When Sc2S (P6_3/mmc, hexagonal) is calculated with PET-OMat-S (machine-learned potential), the mean atomic volume is 21.0 Å³ per atom.